Relaxed structures from a DFT study of these cases:
- H2 adsorbed on a disordered RuO2 layer on Ru(0001), with 3.8 OH per nm² (a model of ruthenium's native oxide), carrying the product of O-H* + Mo(NMe2)4 → O-Mo(NMe2)3* + HNMe2
- the reaction Mo(NMe2)3* + H2 → MoH(NMe2)2* + HNMe2 on a disordered RuO2 layer on Ru(0001), with 3.8 OH per nm² (a model of ruthenium's native oxide), carrying the product of O-H* + Mo(NMe2)4 → O-Mo(NMe2)3* + HNMe2

They can include metastable forms and reference structures, such as a clean host or a free molecule. Learned potentials proposed many of the starting structures, and made any amorphous part.

A slab (C6H23MoN3O35Ru91, net moment 0.1 μB), relaxed in r2SCAN+rVV10 with the first 25 atoms held:
159
Lattice="13.485 0 0 -6.7425 11.6784 0 0 0 27.5" pbc="T T F"
Ru 1.348 0.779 6
Ru 4.045 0.779 6
Ru 6.742 0.779 6
Ru 9.44 0.779 6
Ru 12.136 0.779 6
Ru 0 3.114 6
Ru 2.697 3.114 6
Ru 5.394 3.114 6
Ru 8.091 3.114 6
Ru 10.788 3.114 6
Ru -1.348 5.45 6
Ru 1.348 5.45 6
Ru 4.045 5.45 6
Ru 6.742 5.45 6
Ru 9.44 5.45 6
Ru -2.697 7.786 6
Ru 0 7.786 6
Ru 2.697 7.786 6
Ru 5.394 7.786 6
Ru 8.091 7.786 6
Ru -4.045 10.121 6
Ru -1.348 10.121 6
Ru 1.348 10.121 6
Ru 4.045 10.121 6
Ru 6.742 10.121 6
Ru 5.382 1.563 8.029
Ru 1.342 3.906 8.027
Ru 4.038 3.903 8.042
Ru 9.432 3.888 8.02
Ru -2.68 6.225 8.026
Ru -0.012 6.245 8.045
Ru 2.724 6.228 8.047
Ru -4.044 8.545 8.042
Ru 1.349 8.568 8.03
Ru 6.751 8.556 8.021
Ru -5.375 10.919 8.041
Ru -2.703 10.888 8.04
Ru 0.007 1.533 8.063
Ru 8.096 1.548 8.062
Ru 10.777 1.546 8.07
Ru 2.665 1.563 8.073
Ru -1.358 3.897 8.052
Ru 6.74 3.887 8.054
Ru 5.411 6.206 8.075
Ru 8.075 6.235 8.063
Ru -1.341 8.567 8.052
Ru 4.076 8.593 8.063
Ru -0.004 10.891 8.061
Ru 2.712 10.885 8.097
Ru 5.388 10.915 8.064
Ru 6.677 0.759 10.101
Ru 4.03 0.879 10.109
Ru 5.388 3.088 10.113
Ru 8.106 3.06 10.105
Ru 10.745 3.098 10.054
Ru -0.028 3.179 10.06
Ru 2.6 3.162 10.126
Ru 9.433 5.425 10.051
Ru 1.36 5.531 10.057
Ru -2.686 7.742 10.086
Ru 5.433 7.703 10.135
Ru 0.003 7.795 10.136
Ru 2.759 7.797 10.07
Ru 8.169 7.775 10.145
Ru 1.246 10.03 10.149
Ru -4.006 10.07 10.104
Ru 6.813 10.255 10.054
Ru 1.304 0.833 10.239
Ru 12.157 0.803 10.168
Ru 9.424 0.854 10.192
Ru -1.294 5.434 10.172
Ru 6.777 5.361 10.155
Ru 4.1 5.464 10.157
Ru -1.304 10.119 10.168
Ru 4.247 10.061 10.273
O 2.595 10.787 11.387
O -0.642 4.184 11.738
O -2.683 9.927 11.822
O 8.836 2.183 11.867
O 6.566 0.638 12.032
O 4.004 1.331 11.989
O 9.453 5.085 11.971
O 2.973 8.072 12.014
O 2.235 3.439 12.113
O 1.322 5.994 12.064
O 5.697 7.415 12.05
O 11.867 1.092 12.199
O 8.421 7.652 12.185
Ru 6.823 8.954 12.233
O 5.086 9.977 12.221
O 1.286 1.039 12.276
Ru 4.116 3.286 12.344
O 6.893 4.862 12.337
Ru -3.915 11.525 12.338
O 4.183 5.329 12.372
Ru 6.525 11.379 12.379
Ru 6.854 2.534 12.496
Ru -2.976 8.063 12.6
Ru -2.176 5.455 12.68
Ru -0.156 7.417 12.656
Ru 1.68 9.44 12.684
Ru -0.809 10.503 12.777
O -5.388 10.274 12.906
Ru 0.786 4.393 13.123
O 10.982 3.634 13.315
Ru 8.288 5.901 13.316
Ru 2.819 6.605 13.296
Ru 5.758 6.084 13.466
O -1.364 8.684 13.474
O 5.313 2.788 13.65
Ru 9.324 2.703 13.743
O -0.536 5.762 13.732
O -3.345 6.558 13.788
O 0.738 10.616 13.824
Ru 12.019 2.038 13.852
O 1.37 7.879 13.857
O -2.447 11.284 13.883
H 4.544 0.515 14.118
H 7.693 0.733 14.078
O 0.06 2.976 14.149
O 7.642 1.705 14.228
O 4.298 7.007 14.325
O 12.815 0.206 14.403
O 8.528 4.279 14.523
O 2.258 4.979 14.469
H 5.712 3.932 14.75
O 7.2 6.925 14.666
H 5.353 11.326 14.725
O 10.531 1.911 14.973
O 5.869 4.858 15.046
H 1.848 5.284 15.288
H 10.559 4.344 15.792
H -2.032 5.867 15.811
Mo 7.676 5.436 15.961
H 5.936 8.015 15.993
H -3.14 7.885 16.216
C -2.774 5.267 16.345
N 9.469 6.005 16.51
H 8.11 1.955 16.755
H 5.678 2.606 16.839
H 9.329 3.204 17.032
C -3.722 7.352 16.979
N 7.331 3.878 17.085
C 6.048 7.819 17.053
H 8.85 7.909 17.17
C 8.339 2.864 17.326
H -2.367 5.022 17.336
N 6.803 6.602 17.293
H 5.291 4.244 17.392
C 6.012 3.434 17.479
H 5.05 7.724 17.5
H 6.539 8.678 17.53
H -3.114 7.313 17.891
H 8.363 2.607 18.393
H 6.032 3.067 18.512
C 6.895 6.358 18.721
H 7.408 5.423 18.925
H 5.897 6.338 19.176
H 7.45 7.175 19.202

A slab (C6H25MoN3O35Ru91, net moment 2.2 μB), relaxed in r2SCAN+rVV10 with the first 25 atoms held:
161
Lattice="13.485 0 0 -6.7425 11.6784 0 0 0 27.5" pbc="T T F"
Ru 1.348 0.779 6
Ru 4.045 0.779 6
Ru 6.742 0.779 6
Ru 9.44 0.779 6
Ru 12.136 0.779 6
Ru 0 3.114 6
Ru 2.697 3.114 6
Ru 5.394 3.114 6
Ru 8.091 3.114 6
Ru 10.788 3.114 6
Ru -1.348 5.45 6
Ru 1.348 5.45 6
Ru 4.045 5.45 6
Ru 6.742 5.45 6
Ru 9.44 5.45 6
Ru -2.697 7.786 6
Ru 0 7.786 6
Ru 2.697 7.786 6
Ru 5.394 7.786 6
Ru 8.091 7.786 6
Ru -4.045 10.121 6
Ru -1.348 10.121 6
Ru 1.348 10.121 6
Ru 4.045 10.121 6
Ru 6.742 10.121 6
Ru 5.384 1.561 8.028
Ru 1.34 3.9 8.026
Ru 4.038 3.903 8.043
Ru 9.433 3.888 8.02
Ru -2.683 6.224 8.024
Ru -0.017 6.245 8.034
Ru 2.728 6.233 8.048
Ru -4.045 8.545 8.043
Ru -1.345 8.57 8.048
Ru 1.352 8.568 8.035
Ru 6.749 8.558 8.021
Ru -5.373 10.918 8.041
Ru -2.703 10.888 8.04
Ru 0.007 1.536 8.069
Ru 8.097 1.547 8.063
Ru 10.78 1.544 8.071
Ru 2.665 1.564 8.072
Ru -1.359 3.893 8.055
Ru 6.742 3.887 8.053
Ru 5.411 6.207 8.075
Ru 8.074 6.235 8.064
Ru 4.076 8.592 8.066
Ru -0.002 10.892 8.062
Ru 2.713 10.883 8.097
Ru 5.392 10.916 8.067
Ru 1.347 5.529 10.033
Ru 6.681 0.756 10.103
Ru 4.035 0.874 10.103
Ru 5.392 3.086 10.11
Ru 8.109 3.059 10.106
Ru 10.744 3.092 10.056
Ru -0.027 3.187 10.072
Ru 2.607 3.17 10.127
Ru 9.436 5.427 10.05
Ru -2.688 7.739 10.083
Ru 5.428 7.7 10.139
Ru -0.017 7.797 10.117
Ru 2.772 7.791 10.087
Ru 8.167 7.776 10.146
Ru -3.996 10.067 10.107
Ru 6.82 10.256 10.057
Ru 1.308 0.834 10.237
Ru 9.428 0.846 10.193
Ru 12.163 0.811 10.178
Ru -1.299 5.437 10.16
Ru 6.777 5.358 10.157
Ru 4.102 5.459 10.155
Ru 1.248 10.026 10.153
Ru -1.299 10.125 10.163
Ru 4.249 10.059 10.275
O 2.605 10.767 11.39
O -0.601 4.257 11.755
O -2.703 9.898 11.821
O 8.851 2.179 11.858
O 6.583 0.613 12.032
O 4.012 1.309 11.983
O 9.477 5.104 11.97
O 1.221 6.076 12.003
O 2.978 7.983 12.044
O 2.266 3.467 12.104
O 5.699 7.409 12.052
O 11.894 1.112 12.207
O 8.426 7.645 12.186
Ru 6.825 8.95 12.232
O 5.089 9.974 12.224
O 1.303 1.035 12.272
Ru 4.141 3.257 12.343
O 6.893 4.864 12.34
Ru -3.909 11.514 12.344
O 4.183 5.285 12.361
Ru 6.531 11.38 12.382
Ru 6.869 2.504 12.495
Ru -2.976 8.046 12.613
Ru -2.152 5.49 12.69
Ru -0.235 7.478 12.667
Ru 1.693 9.378 12.678
Ru -0.803 10.463 12.778
O -5.389 10.27 12.909
Ru 0.852 4.512 13.133
O 10.996 3.646 13.281
Ru 8.293 5.893 13.317
Ru 2.726 6.463 13.26
Ru 5.725 6.071 13.468
O -1.407 8.703 13.565
O 5.329 2.739 13.652
Ru 9.358 2.705 13.736
Ru 12.06 2.084 13.843
O -0.535 5.813 13.764
O -3.351 6.554 13.813
O 1.33 7.831 13.833
O 0.767 10.582 13.798
O -2.427 11.28 13.873
H 4.564 0.514 14.097
H 7.742 0.712 14.063
O 0.114 3.012 14.067
O 7.688 1.683 14.216
O 4.264 6.927 14.278
O 12.872 0.256 14.405
O 8.538 4.27 14.513
O 2.309 4.881 14.552
H 5.708 3.898 14.723
O 7.176 6.906 14.665
H 5.421 11.39 14.771
O 10.592 1.961 14.984
O 5.861 4.824 15.024
H 2.825 2.241 15.102
H 2.594 1.536 15.175
H 1.923 5.208 15.374
H 10.56 4.366 15.805
Mo 7.66 5.419 15.949
H -2.051 5.9 15.852
H 5.95 8.015 15.979
H -3.214 7.906 16.221
C -2.793 5.286 16.369
N 9.438 6.008 16.521
H 8.135 1.936 16.73
H 5.699 2.543 16.785
H 9.333 3.202 17.02
C -3.777 7.36 16.988
C 5.965 7.757 17.031
N 7.325 3.846 17.06
H 8.785 7.896 17.188
C 8.346 2.847 17.304
H 5.273 4.17 17.342
N 6.747 6.558 17.277
C 6.009 3.375 17.433
H -2.399 5.036 17.364
H 4.932 7.594 17.363
H 6.367 8.6 17.609
H -3.16 7.332 17.894
H 8.366 2.586 18.371
H 6.023 3.001 18.465
C 6.799 6.294 18.703
H 7.32 5.364 18.909
H 5.787 6.253 19.126
H 7.326 7.111 19.213

A slab (C6H25MoN3O35Ru91, net moment 2.3 μB), relaxed in r2SCAN+rVV10 with the first 25 atoms held:
161
Lattice="13.485 0 0 -6.7425 11.6784 0 0 0 27.5" pbc="T T F"
Ru 1.348 0.779 6
Ru 4.045 0.779 6
Ru 6.742 0.779 6
Ru 9.44 0.779 6
Ru 12.136 0.779 6
Ru 0 3.114 6
Ru 2.697 3.114 6
Ru 5.394 3.114 6
Ru 8.091 3.114 6
Ru 10.788 3.114 6
Ru -1.348 5.45 6
Ru 1.348 5.45 6
Ru 4.045 5.45 6
Ru 6.742 5.45 6
Ru 9.44 5.45 6
Ru -2.697 7.786 6
Ru 0 7.786 6
Ru 2.697 7.786 6
Ru 5.394 7.786 6
Ru 8.091 7.786 6
Ru -4.045 10.121 6
Ru -1.348 10.121 6
Ru 1.348 10.121 6
Ru 4.045 10.121 6
Ru 6.742 10.121 6
Ru 5.384 1.561 8.028
Ru 1.34 3.901 8.026
Ru 4.038 3.903 8.043
Ru 9.432 3.887 8.02
Ru -2.683 6.225 8.024
Ru -0.017 6.245 8.034
Ru 2.728 6.233 8.047
Ru -4.045 8.545 8.043
Ru -1.345 8.57 8.048
Ru 1.352 8.568 8.035
Ru 6.749 8.558 8.021
Ru -5.374 10.918 8.041
Ru -2.703 10.888 8.04
Ru 0.006 1.536 8.069
Ru 8.098 1.547 8.063
Ru 10.78 1.543 8.071
Ru 2.666 1.564 8.071
Ru -1.358 3.893 8.055
Ru 6.742 3.886 8.053
Ru 5.411 6.206 8.074
Ru 8.074 6.234 8.064
Ru 4.076 8.593 8.067
Ru -0.002 10.892 8.062
Ru 2.713 10.883 8.098
Ru 5.392 10.916 8.068
Ru 9.436 5.426 10.05
Ru 1.346 5.529 10.032
Ru 6.681 0.756 10.104
Ru 4.035 0.873 10.102
Ru 5.389 3.086 10.112
Ru 8.11 3.059 10.107
Ru 10.743 3.092 10.055
Ru -0.028 3.187 10.073
Ru 2.609 3.171 10.125
Ru -2.688 7.74 10.083
Ru 5.428 7.7 10.138
Ru -0.017 7.796 10.116
Ru 2.771 7.79 10.087
Ru 8.166 7.776 10.144
Ru -4 10.066 10.107
Ru 6.821 10.257 10.059
Ru 1.31 0.834 10.228
Ru 9.428 0.846 10.195
Ru 12.164 0.81 10.18
Ru -1.3 5.436 10.16
Ru 6.776 5.357 10.157
Ru 4.102 5.46 10.154
Ru 1.247 10.026 10.153
Ru -1.301 10.125 10.163
Ru 4.249 10.058 10.276
O 2.604 10.766 11.391
O -0.605 4.255 11.755
O -2.704 9.897 11.823
O 8.846 2.183 11.861
O 6.579 0.613 12.033
O 4.009 1.307 11.983
O 9.476 5.101 11.97
O 1.217 6.075 12
O 2.977 7.978 12.045
O 2.267 3.463 12.101
O 5.698 7.406 12.052
O 11.892 1.111 12.209
O 8.426 7.644 12.184
Ru 6.823 8.948 12.233
O 5.085 9.969 12.226
O 1.299 1.026 12.265
Ru 4.141 3.252 12.348
O 6.892 4.863 12.34
Ru -3.911 11.511 12.348
O 4.184 5.28 12.361
Ru 6.526 11.375 12.387
Ru 6.865 2.503 12.498
Ru -2.977 8.044 12.613
Ru -2.153 5.488 12.689
Ru -0.238 7.475 12.668
Ru 1.692 9.373 12.678
Ru -0.803 10.46 12.777
O -5.393 10.266 12.914
Ru 0.853 4.511 13.128
O 10.996 3.646 13.287
Ru 8.291 5.893 13.315
Ru 2.723 6.455 13.258
Ru 5.725 6.071 13.467
O -1.409 8.701 13.565
O 5.327 2.74 13.66
Ru 9.358 2.705 13.742
Ru 12.062 2.082 13.845
O -0.535 5.809 13.761
O -3.352 6.552 13.811
O 1.328 7.826 13.831
O 0.766 10.578 13.796
O -2.426 11.284 13.873
H 4.574 0.518 14.085
H 7.744 0.711 14.065
O 0.122 3.004 14.062
O 7.688 1.682 14.218
O 4.262 6.924 14.282
O 12.875 0.258 14.409
O 8.531 4.268 14.513
O 2.316 4.863 14.536
H 5.712 3.907 14.744
O 7.179 6.917 14.658
H 5.428 11.393 14.783
O 10.592 1.953 14.985
O 5.865 4.835 15.035
H 1.949 5.177 15.372
H 10.549 4.323 15.814
H -2.03 5.838 15.829
Mo 7.67 5.438 15.948
H 5.742 7.913 15.987
H -3.114 7.863 16.185
C -2.785 5.25 16.359
N 9.464 6.003 16.498
H 3.502 6.255 16.582
H 8.076 1.955 16.761
H 5.658 2.629 16.875
C -3.719 7.354 16.945
H 9.314 3.188 17.014
C 6.094 7.863 17.012
N 7.326 3.889 17.087
H 8.858 7.928 17.106
H 3.086 6.196 17.2
H 6.737 8.731 17.211
C 8.324 2.864 17.322
N 6.806 6.621 17.269
H 5.292 4.277 17.412
H -2.394 5.012 17.358
C 6.007 3.463 17.5
H 5.233 7.935 17.685
H -3.132 7.326 17.871
H 8.358 2.614 18.39
H 6.037 3.107 18.537
C 6.93 6.406 18.699
H 7.47 5.487 18.91
H 5.94 6.368 19.171
H 7.472 7.245 19.157

A slab (C6H23MoN3O35Ru91, net moment 2.2 μB), relaxed in r2SCAN+rVV10 with the first 25 atoms held:
159
Lattice="13.485 0 0 -6.7425 11.6784 0 0 0 27.5" pbc="T T F"
Ru 1.348 0.779 6
Ru 4.045 0.779 6
Ru 6.742 0.779 6
Ru 9.44 0.779 6
Ru 12.136 0.779 6
Ru 0 3.114 6
Ru 2.697 3.114 6
Ru 5.394 3.114 6
Ru 8.091 3.114 6
Ru 10.788 3.114 6
Ru -1.348 5.45 6
Ru 1.348 5.45 6
Ru 4.045 5.45 6
Ru 6.742 5.45 6
Ru 9.44 5.45 6
Ru -2.697 7.786 6
Ru 0 7.786 6
Ru 2.697 7.786 6
Ru 5.394 7.786 6
Ru 8.091 7.786 6
Ru -4.045 10.121 6
Ru -1.348 10.121 6
Ru 1.348 10.121 6
Ru 4.045 10.121 6
Ru 6.742 10.121 6
Ru 5.384 1.562 8.028
Ru 1.34 3.901 8.026
Ru 4.038 3.903 8.043
Ru 9.432 3.887 8.02
Ru -2.683 6.225 8.024
Ru -0.017 6.245 8.035
Ru 2.727 6.233 8.047
Ru -4.045 8.545 8.043
Ru -1.345 8.57 8.048
Ru 1.352 8.568 8.035
Ru 6.749 8.558 8.021
Ru -5.373 10.918 8.041
Ru -2.703 10.888 8.04
Ru 0.006 1.536 8.069
Ru 8.097 1.547 8.063
Ru 10.78 1.543 8.071
Ru 2.665 1.564 8.071
Ru -1.358 3.893 8.055
Ru 6.742 3.886 8.053
Ru 5.411 6.207 8.075
Ru 8.074 6.235 8.064
Ru 4.076 8.593 8.067
Ru -0.003 10.892 8.062
Ru 2.713 10.883 8.097
Ru 5.392 10.916 8.068
Ru 9.437 5.426 10.049
Ru 1.346 5.529 10.034
Ru 6.681 0.756 10.103
Ru 4.035 0.873 10.101
Ru 5.391 3.086 10.112
Ru 8.108 3.059 10.107
Ru 10.744 3.092 10.056
Ru -0.028 3.187 10.073
Ru 2.608 3.17 10.126
Ru -2.688 7.74 10.083
Ru 5.429 7.701 10.139
Ru -0.016 7.797 10.117
Ru 2.771 7.79 10.086
Ru 8.167 7.776 10.145
Ru -3.998 10.067 10.106
Ru 6.821 10.256 10.058
Ru 1.309 0.834 10.23
Ru 9.428 0.846 10.194
Ru 12.163 0.81 10.18
Ru -1.3 5.436 10.161
Ru 6.776 5.357 10.157
Ru 4.101 5.46 10.155
Ru 1.247 10.026 10.152
Ru -1.301 10.125 10.163
Ru 4.249 10.058 10.276
O 2.604 10.767 11.39
O -0.602 4.254 11.756
O -2.704 9.897 11.823
O 8.847 2.184 11.861
O 6.58 0.613 12.032
O 4.008 1.308 11.981
O 9.478 5.102 11.969
O 1.22 6.074 12.004
O 2.977 7.982 12.043
O 2.265 3.465 12.103
O 5.699 7.407 12.053
O 11.892 1.111 12.21
O 8.427 7.644 12.185
Ru 6.824 8.949 12.232
O 5.087 9.971 12.224
O 1.3 1.028 12.267
Ru 4.139 3.255 12.345
O 6.892 4.862 12.338
Ru -3.911 11.511 12.347
O 4.183 5.283 12.361
Ru 6.528 11.377 12.386
Ru 6.867 2.503 12.497
Ru -2.976 8.044 12.613
Ru -2.152 5.488 12.691
Ru -0.236 7.474 12.668
Ru 1.69 9.376 12.677
Ru -0.805 10.462 12.776
O -5.392 10.267 12.913
Ru 0.852 4.509 13.132
O 10.997 3.645 13.287
Ru 8.293 5.891 13.314
Ru 2.727 6.462 13.261
Ru 5.726 6.069 13.468
O -1.408 8.702 13.564
O 5.324 2.732 13.656
Ru 9.359 2.703 13.741
Ru 12.063 2.082 13.846
O -0.535 5.809 13.765
O -3.352 6.552 13.813
O 1.329 7.83 13.833
O 0.763 10.58 13.797
O -2.425 11.287 13.872
H 4.575 0.522 14.08
H 7.742 0.711 14.067
O 0.121 3.007 14.069
O 7.687 1.682 14.219
O 4.264 6.925 14.278
O 12.887 0.263 14.409
O 8.535 4.27 14.51
O 2.311 4.878 14.547
H 5.706 3.894 14.721
O 7.178 6.902 14.666
H 5.448 11.396 14.795
O 10.593 1.953 14.985
O 5.862 4.82 15.022
H 1.927 5.202 15.372
H 10.559 4.364 15.791
H -2.054 5.898 15.85
Mo 7.657 5.413 15.951
H 5.999 8.041 15.987
H -3.214 7.899 16.252
C -2.794 5.278 16.364
N 9.436 5.997 16.525
H 8.145 1.93 16.756
H 5.709 2.524 16.767
H 9.334 3.208 17.03
C -3.777 7.342 17.011
C 5.989 7.77 17.037
N 7.321 3.838 17.057
H 8.785 7.876 17.221
C 8.349 2.85 17.318
H 5.265 4.147 17.322
N 6.748 6.554 17.279
H 4.948 7.62 17.348
C 6.006 3.357 17.419
H -2.398 5.02 17.355
H 6.395 8.598 17.632
H -3.16 7.301 17.917
H 8.369 2.604 18.388
H 6.014 2.983 18.45
C 6.78 6.28 18.705
H 7.269 5.332 18.908
H 5.765 6.271 19.12
H 7.332 7.076 19.223

A slab (C4H18MoN2O35Ru91, net moment 2 μB), relaxed in r2SCAN+rVV10 with the first 25 atoms held:
151
Lattice="13.485 0 0 -6.7425 11.6784 0 0 0 27.5" pbc="T T F"
Ru 1.348 0.779 6
Ru 4.045 0.779 6
Ru 6.742 0.779 6
Ru 9.44 0.779 6
Ru 12.136 0.779 6
Ru 0 3.114 6
Ru 2.697 3.114 6
Ru 5.394 3.114 6
Ru 8.091 3.114 6
Ru 10.788 3.114 6
Ru -1.348 5.45 6
Ru 1.348 5.45 6
Ru 4.045 5.45 6
Ru 6.742 5.45 6
Ru 9.44 5.45 6
Ru -2.697 7.786 6
Ru 0 7.786 6
Ru 2.697 7.786 6
Ru 5.394 7.786 6
Ru 8.091 7.786 6
Ru -4.045 10.121 6
Ru -1.348 10.121 6
Ru 1.348 10.121 6
Ru 4.045 10.121 6
Ru 6.742 10.121 6
Ru 5.381 1.564 8.03
Ru 1.341 3.906 8.027
Ru 4.039 3.903 8.042
Ru 9.43 3.886 8.021
Ru -2.68 6.223 8.028
Ru -0.015 6.243 8.047
Ru 2.723 6.228 8.046
Ru -4.045 8.544 8.043
Ru 1.349 8.569 8.027
Ru 6.752 8.555 8.021
Ru -5.375 10.92 8.039
Ru -2.704 10.889 8.042
Ru 0.008 1.533 8.062
Ru 10.777 1.547 8.069
Ru 2.664 1.562 8.073
Ru 8.095 1.551 8.066
Ru -1.359 3.899 8.052
Ru 6.743 3.885 8.062
Ru 5.409 6.205 8.072
Ru 8.075 6.235 8.061
Ru -1.342 8.567 8.051
Ru 4.074 8.593 8.059
Ru -0.005 10.891 8.059
Ru 2.71 10.888 8.1
Ru 5.387 10.914 8.061
Ru 6.813 10.256 10.049
Ru 6.674 0.756 10.1
Ru 4.03 0.879 10.111
Ru 5.384 3.09 10.115
Ru 8.101 3.064 10.116
Ru 10.745 3.099 10.054
Ru -0.027 3.178 10.059
Ru 2.601 3.162 10.124
Ru 9.429 5.42 10.054
Ru 1.359 5.53 10.056
Ru -2.688 7.742 10.086
Ru 5.43 7.703 10.128
Ru 0.002 7.796 10.133
Ru 2.759 7.798 10.067
Ru 8.168 7.773 10.145
Ru 1.245 10.029 10.143
Ru -4.002 10.065 10.105
Ru 1.301 0.836 10.244
Ru 12.156 0.804 10.162
Ru 9.428 0.853 10.197
Ru -1.296 5.435 10.185
Ru 6.773 5.368 10.155
Ru 4.097 5.462 10.155
Ru -1.306 10.117 10.163
Ru 4.247 10.062 10.271
O 2.592 10.78 11.386
O -0.649 4.167 11.741
O -2.704 9.928 11.821
O 8.831 2.141 11.916
O 6.551 0.607 12.031
O 4.002 1.329 11.996
O 9.44 5.06 11.979
O 5.666 7.438 12.042
O 2.968 8.068 12.011
O 2.235 3.435 12.11
O 1.321 5.981 12.06
O 11.869 1.102 12.19
O 8.422 7.658 12.189
Ru 6.815 8.959 12.23
O 5.083 9.989 12.216
O 1.284 1.048 12.279
O 6.864 4.918 12.299
Ru -3.922 11.527 12.338
Ru 4.112 3.283 12.354
O 4.171 5.329 12.377
Ru 6.528 11.386 12.369
Ru 6.846 2.485 12.502
Ru -0.159 7.399 12.648
Ru -2.981 8.055 12.601
Ru -2.183 5.436 12.692
Ru 1.681 9.431 12.678
Ru -0.819 10.497 12.79
O -5.393 10.276 12.908
Ru 0.784 4.385 13.124
Ru 8.28 5.903 13.308
Ru 2.809 6.604 13.302
O 10.983 3.639 13.353
Ru 5.737 6.106 13.45
O -1.365 8.67 13.459
O 5.321 2.804 13.652
O -0.539 5.749 13.73
Ru 12.032 2.035 13.845
Ru 9.316 2.683 13.75
O -3.347 6.547 13.79
O 0.717 10.574 13.829
O 1.356 7.871 13.851
O -2.469 11.274 13.892
H 4.519 0.501 14.14
H 7.7 0.688 14.069
O 7.634 1.655 14.227
O 0.073 2.966 14.155
O 4.273 7.013 14.335
O 12.823 0.201 14.392
O 8.356 4.195 14.389
O 2.249 4.978 14.473
O 7.182 6.964 14.623
H 5.355 11.325 14.707
H 5.739 3.971 14.789
O 10.505 1.862 14.93
O 5.87 4.903 15.073
H 1.833 5.281 15.29
Mo 7.738 5.522 15.864
H 9.433 5.571 15.962
H 7.45 8.585 15.973
H 7.479 2.109 16.661
H 9.056 2.921 16.675
C 7.856 8.362 16.953
H -4.606 8.75 17.013
C 8.092 2.859 17.173
N 7.423 4.15 17.18
N 7.847 6.924 17.217
H 5.481 3.442 17.523
H 7.26 8.869 17.718
C 6.203 4.142 17.962
H 5.751 5.132 17.98
H 8.255 2.536 18.208
C 8.321 6.697 18.577
H 9.343 7.077 18.686
H 8.317 5.639 18.82
H 6.414 3.816 18.986
H 7.685 7.243 19.282
